We ran r2SCAN on a (100) slab of Rb2PdP2 [Cmcm] (6.5 Å thick) and found that its calculated band gap is 0.67 eV.
When the (11-20) surface of YZnAsO [R-3m] (3.9 Å film) is calculated with HSE06, the electron affinity (EA) is 2.83 eV.